Simulation summary

Co2AgCu3Al2 [R3m, #160]
functional: optB88-vdW
density of states within about 0.2 eV of the Fermi level: 0.738 states/eV per atom
spin polarisation near the Fermi level: -26.48 %
largest spin moment on one atom: 0.619 μB